First-principles data

| compound | system | functional | remark | result |
|---|---|---|---|---|
| amorphous InGaZnO_x (In/Ga/Zn molar ratio 3/2/1) | O atom (bonded to 2 In and 2 Ga at 2.04 to 2.23 Å), defect-free, quenched sample 7 | LAK on r2SCAN geometries | such values missed their lab check; a learned potential made the glass | NQCC C_Q for ¹⁷O -2.14 MHz |
| amorphous oxide of In and Zn in the atomic ratio 1:1 | O atom (bonded to 3 In and 1 Zn at 2.04 to 2.28 Å), defect-free, quenched sample 7 | r2SCAN with semicore states | such values missed their lab check; a learned potential made the glass | NQCC C_Q for ¹⁷O 2.15 MHz |
| amorphous InGaZnO_x (In/Ga/Zn molar ratio 2/1/3) | O atom (bonded to 2 In and 2 Zn; 2.79 Å from the defect) at an O vacancy holding one H (charge -1; as H on metal; the missing O was bonded to 2 In, 1 Ga and 1 Zn; nearest metals In at 2.0 Å, In at 2.2 Å, Zn at 2.5 Å, Ga at 3.0 Å and Zn at 3.1 Å) | r²SCAN | such values missed their lab check; a learned potential made the glass; metals trap two of the electrons, and in HSE06 such forms are almost never as stable as charge +1; the sign means little, as η is near 1 | NQCC C_Q for ¹⁷O 1.97 MHz; ηQ 0.97 |
| amorphous In-Ga oxide (In:Ga = 1:5) | O atom (bonded to 3 Ga at 1.87 to 1.90 Å), defect-free, quenched sample 7 | LAK on r2SCAN geometries | such values missed their lab check; a learned potential made the glass | NQCC C_Q for ¹⁷O 6.17 MHz |
| amorphous oxide of In and Ga in the atomic ratio 1:1 | O atom (bonded to 1 In and 2 Ga; 3.33 Å from the defect) at interstitial H (charge +1; as a hydroxyl; nearest metals In at 2.7 Å, In at 2.7 Å, In at 2.8 Å, Ga at 3.0 Å and Ga at 3.4 Å) | HSE06 on r2SCAN geometries | such values missed their lab check; a learned potential made the glass | NQCC C_Q for ¹⁷O 5.52 MHz |
| amorphous oxide of In and Zn in the atomic ratio 1:2 | O atom (bonded to 1 In and 3 Zn; 3.43 Å from the defect) at interstitial H (charge -1; as a hydroxyl; nearest metals Zn at 2.4 Å, Zn at 2.4 Å, In at 2.6 Å, In at 2.7 Å and Zn at 2.7 Å) | LAK on r2SCAN geometries | such values missed their lab check; a learned potential made the glass; it may ionize in a larger cell; metals trap two of the electrons, and in HSE06 such forms are almost never as stable as charge +1; includes a lasting rearrangement of the glass | NQCC C_Q for ¹⁷O 2.03 MHz |
| amorphous oxide of In and Ga in the atomic ratio 1:2 | O atom (bonded to 2 In and 2 Ga at 2.00 to 2.22 Å), defect-free, quenched sample 4 | r2SCAN with semicore states | such values missed their lab check; a learned potential made the glass | NQCC C_Q for ¹⁷O 1.68 MHz |
| amorphous oxide of Ga and Zn in the atomic ratio 1:1 | O atom (bonded to 3 Ga; 2.22 Å from the defect) at an O vacancy (charge 0; the missing O was bonded to 2 Ga and 1 Zn; nearest metals Ga at 1.4 Å, Zn at 1.9 Å, Ga at 2.0 Å, Ga at 3.3 Å and Ga at 3.4 Å) | r²SCAN | such values missed their lab check; a learned potential made the glass | NQCC C_Q for ¹⁷O 6.24 MHz; ηQ 0.27 |